PBEsol run on KTi2CP (P4mm), -2.25% biaxial strain in the (110) plane, other dimensions held finished: energy relative to the unstrained structure = 9.024 meV atom⁻¹, mean biaxial stress (tension positive) = -3.137 GPa
PET-MAD-S 1.6 (machine-learned potential) run on Hf1 O8 Ti1 Zr2 (Pm, No. 6), -0.5% axial strain in the [001] direction finished: energy relative to the unstrained structure = 0.061 meV atom⁻¹, axial stress under uniaxial loading (tensile positive) = -0.190 GPa
PBE run on Ge1 Sb4 Sn1 Te8, 2D slab, -1.6% in-plane uniaxial strain perpendicular to the shortest lattice vector finished: energy relative to the unstrained structure = 1.416 meV atom⁻¹, σ2D (uniaxial, tensile positive) = -1.211 N/m
SevenNet-l3i5 (machine-learned potential) run on antifluorite dilithium oxide, ε_biax = +3.6% in the (001) plane finished: energy relative to the unstrained structure = 13.11 meV atom⁻¹, mean biaxial stress (tension positive) = 6.592 GPa